DFT results

* tetragonal bismuth copper oxysulfide (BiCuOS) (space group P4/nmm), conduction electrons: HSE06+SOC highest power factor normalised by the relaxation time at 300 K 7.0 ×10¹⁰ W/(m K² s), highest power factor normalised by the relaxation time at 600 K 25 ×10¹⁰ W/(m K² s), highest power factor normalised by the relaxation time at 900 K 47 ×10¹⁰ W/(m K² s)
* YbCuSb (space group P63/mmc), electrons: r²SCAN+SOC (remark: The undoped crystal's own electrons and holes change the coefficient by 10 μV/K or more up to 10²¹ per cm³ at 300 K, up to 10²¹ at 600 K and up to 10²¹ at 900 K, and the second set's often at heavier doping and lower temperature too. Those values hang on the overlap, and on giving electrons and holes the same relaxation time. r2SCAN can close a real gap) highest power factor normalised by the relaxation time at 300 K 21 ×10¹⁰ W/(m K² s), highest power factor normalised by the relaxation time at 600 K 55 ×10¹⁰ W/(m K² s), highest power factor normalised by the relaxation time at 900 K 92 ×10¹⁰ W/(m K² s)
* rhombohedral Rb$_3$(B$_{12}$H$_{12}$)Cl (space group R$\bar{3}$m), conduction electrons: HSE06+SOC highest power factor normalised by the relaxation time at 300 K 2.8 ×10¹⁰ W/(m K² s), highest power factor normalised by the relaxation time at 600 K 9.9 ×10¹⁰ W/(m K² s), highest power factor normalised by the relaxation time at 900 K 20 ×10¹⁰ W/(m K² s)
* monoclinic La$_2$CuS$_4$ (space group P2$_1$/c), conduction electrons: r²SCAN+SOC highest power factor normalised by the relaxation time at 300 K 10 ×10¹⁰ W/(m K² s), highest power factor normalised by the relaxation time at 600 K 14 ×10¹⁰ W/(m K² s), highest power factor normalised by the relaxation time at 900 K 15 ×10¹⁰ W/(m K² s)